DFT results

LDA run on NaBrCl2 in R-3m, No. 166 finished: mean atomic volume = 24 Å³ per atom